Simulation summary

DFT-r2SCAN run on Cd2Hg2ZnSe5 (Cm) finished: shortest distance from Cd to its first shell of neighbours = 2.645 Å, longest distance from Cd to its first shell of neighbours = 2.661 Å
DFT-r2SCAN run on Cs2CaCd2S4 (C2/m) finished: shortest distance from Cd to its first shell of neighbours = 2.468 Å, longest distance from Cd to its first shell of neighbours = 2.670 Å